HSE06 ΔSCF on r2SCAN+rVV10 geometries run on pristine surface of amorphous Al2O3, surface Al atom (bonded to 4 O, and to C of the adsorbate; 0.9 Å below the adsorbate-free surface's top heavy atom) beside reacted AlMe3 (split into C2H6Al (on Al and O) and CH3 (on Al)), adsorbate coverage of 0.90 per nm² (remark: its lab check passed, but had no case like this; one small patch, and a learned potential made the glass; other products may be lower) finished: core-level Al 2p3/2 binding-energy shift (relative to the substrate's own line) = -0.40 eV
RPBE ΔSCF on r2SCAN+rVV10 geometries run on bare, unpassivated (110) RuAl, surface Al atom (bonded to 6 Ru and 2 Al, and to O of the adsorbate; 0.2 Å above the adsorbate-free surface's top heavy atom) beside reacted AlMe2(OiPr) (split into C4H10AlO (on Al and Ru) and CH3 (on Ru)), adsorbate coverage of 1.00 per nm² (remark: its lab check passed, but had no case like this; other products may be lower) finished: core-level Al 2p3/2 binding-energy shift (relative to the substrate's own line) = 0.69 eV